Calculated properties

compound  space group  method  remark  enthalpy of formation [eV per atom]
monoclinic Cd3Mg2STe4  No. 8  HSE  -  -0.81
tetragonal CsZn4As3  No. 123  HSE  -  -0.41
tetragonal Hf2VGe2  No. 127  HSE  -  -0.67
MgB2GeO6  R-3  MACE-MPA-0 (machine-learned potential)  -  -2.44
rhombohedral AmBi  No. 166  DFT-LDA  -  -0.61
Ni3Co4Pt3  P3m1  DFT-LDA  doubtful: it includes the strain energy of another functional's geometry  0.07
CsBe4As3  P4/mmm  GGA-PBEsol  -  -0.26
rhombohedral CAl4I6O  No. 160  SevenNet-0+D3(BJ) (machine-learned potential)  -  -0.51
hexagonal Zr12Al5InN6  No. 189  PET-OMat-S (machine-learned potential)  -  -1.12
trigonal In2Al6As7Sb  No. 156  SCAN+rVV10  -  -0.42
MnGa4  Im-3m  MACE-MPA-0 (machine-learned potential)  -  -0.21
Al3B2P3As2  R3m  GGA-PBEsol  -  -0.18
hexagonal La2N  No. 186  OFR2  doubtful: it includes the strain energy of another functional's geometry  -1.05
Pb4Al6O12Te  I-43m  HSE  -  -2.40
tetragonal CoPt4Fe3  No. 139  GGA-PBEsol  not the ground state; doubtful  -0.18
trigonal InHgGaF6  No. 149  SCAN  doubtful: it includes the strain energy of another functional's geometry  -2.16
rhombohedral Pb4SSe3  No. 166  GGA-PBEsol  -  -0.54
trigonal Al3PAs2  No. 164  rMS-RPBEl  -  -0.26
tetragonal Mn5CuGa4  No. 123  GAM  doubtful: it includes the strain energy of another functional's geometry  -0.21
rhombohedral ZrNb2SiC4  No. 160  GGA-PBEsol  -  -0.35
monoclinic In6AlAs2Bi5  No. 8  SevenNet-0 (machine-learned potential)  -  -0.05
trigonal ZnSnSe  No. 156  r²SCAN  -  -0.18
tetragonal Gd2PtAl4Si2  No. 139  r²SCAN  doubtful: it includes the strain energy of another functional's geometry  -0.78
hexagonal Ni6CuGe  No. 187  MACE-MPA-0 (machine-learned potential)  -  -0.10